Computed values

compound, symmetry, theory, result
Mn3FeO8, R-3m, r²SCAN+U+rVV10, bulk modulus 80 GPa
WMoNiRu, Pmmm, DFT-r2SCAN, resistivity times mean free path along worst axis 8.67 ×10⁻¹⁶ Ω m²
Ca2NiAu, Amm2, DFT-r2SCAN, colour CIELAB (L*) 79; colour CIELAB (a*) 0.00; colour CIELAB (b*) 1; colour CIELAB (C*) 1
K2NiF4, I4/mmm, GW (G0W0@r²SCAN), calculated band gap 7.05 eV